First-principles data

Cd2HgS2Te (No. 119)
functional: HSE
calculated band gap: 1.0 eV

Zr4Pt4SnGeSi2 (No. 6)
functional: GLLB-SC
calculated band gap: 1.5 eV

Mn6BGe2 (No. 189)
functional: PBEsol+DMFT
calculated band gap: 0.0 eV

MnIr2Co (No. 119)
functional: mBEEF
calculated band gap: 0.0 eV

Ni4CuAl5 (P4/mmm), (101) surface, 8.5 Å film
functional: HSE
calculated band gap: 0.0 eV

Ra2Si (No. 225), (110) facet, slab thickness = 11.4 Å
functional: HLE17
calculated band gap: 0.2 eV

Ti2InN (No. 166), (11-20) facet, slab thickness = 6.1 Å
functional: HSE
calculated band gap: 0.0 eV
expt.: bulk Ti2InN (Cr2AlC type, P63/mmc): band gap = 0 eV (a metal, no gap)

RuIn3 (No. 136), (100) facet, slab thickness = 17.5 Å
functional: vdW-DF2
calculated band gap: 0.0 eV